Calculated properties

We ran r²SCAN on Ba2BC2N2(CN) (R3m, rhombohedral) and found that its ΔH_f is -0.53 eV atom⁻¹.
We ran r²SCAN on MgS2O7 (P-1, triclinic) and found that its ΔH_f is -1.78 eV atom⁻¹.
When ScBeC2 (Amm2, orthorhombic) is calculated with r²SCAN, the ΔH_f is -0.23 eV atom⁻¹.
We ran r²SCAN on LiAlTe2 (P4_12_12, tetragonal) and found that its ΔH_f is -0.81 eV atom⁻¹.
When δ-AlO2H (Pnnm, orthorhombic) is calculated with GGA-PBE, the ΔH_f is -2.23 eV atom⁻¹. When AlO2H (boehmite, Cmcm) is measured, the formation enthalpy is -990.9 kJ/mol (298 K).
When MnFeCl6 (P3_1, trigonal) is calculated with r2SCAN+U+rVV10, the ΔH_f is -1.07 eV atom⁻¹.
When YZnSn2 (P4/nmm, tetragonal) is calculated with r²SCAN, the ΔH_f is -0.48 eV atom⁻¹.
We ran r²SCAN on MgMn2(BO3)2 (P21212) and found that its ΔH_f is -2.46 eV atom⁻¹.
When Mn3CoN (Pm-3m, cubic) is calculated with r²SCAN, the ΔH_f is -0.29 eV atom⁻¹.
We ran r2SCAN+rVV10 on Cu2Mn3Te4 (P-42m, tetragonal) and found that its ΔH_f is -0.34 eV atom⁻¹.
When Nb2MoB2 (P4/mbm, tetragonal) is calculated with GGA-PBE, the ΔH_f is -0.67 eV atom⁻¹.
We ran r²SCAN on Co3Fe3O8 (C2/m, monoclinic) and found that its ΔH_f is -1.49 eV atom⁻¹.
When SiIF7 (P-1, triclinic) is calculated with r2SCAN+D4, the ΔH_f is -2.50 eV atom⁻¹.
When Th2Pt3Si (P4/nmm, tetragonal) (spin polarization neglected) is calculated with r²SCAN, the ΔH_f is -1.09 eV atom⁻¹.
We ran r²SCAN on MoMn4B5 (P-1) and found that its ΔH_f is -0.43 eV atom⁻¹.
When InS (Pccn, orthorhombic) is calculated with GGA-PBE, the ΔH_f is -0.53 eV atom⁻¹. Experiment gives InS (Pnnm) a formation enthalpy of -32 kcal/mol (298 K).
We ran rev-vdW-DF2 on Cs2Se (P-3m1, trigonal) and found that its ΔH_f is -1.02 eV atom⁻¹.
We ran HSE on GeO2 (I-4m2, tetragonal) and found that its ΔH_f is -1.68 eV atom⁻¹. Experimentally, GeO2 (phase not stated) has a formation enthalpy of -580 kJ/mol, or -2.004 eV/atom (298 K).
We ran r²SCAN on YZrPt4 (Amm2, orthorhombic) and found that its ΔH_f is -1.09 eV atom⁻¹.
We ran r²SCAN on Co3Au3Zn2Ga4 (P4/mmm, tetragonal) and found that its ΔH_f is -0.15 eV atom⁻¹.
We ran r2SCANh on Ba2Hf3O8 (Cmmm, orthorhombic) and found that its ΔH_f is -3.65 eV atom⁻¹.
When Ga5As3Te3 (P31m) is calculated with GGA-PBE, the ΔH_f is -0.29 eV atom⁻¹.
When Ag2(HF2)F5 (C2, monoclinic) is calculated with r²SCAN, the ΔH_f is -1.21 eV atom⁻¹.
We ran r²SCAN on Re2Be3B (P6_3/mmc, hexagonal) and found that its ΔH_f is -0.23 eV atom⁻¹.